Gd4SnSe3 [R-3m]
functional: HSE06
remark: the magnetic order is undecided
total magnetic moment per atom: 3.62 Bohr magnetons per atom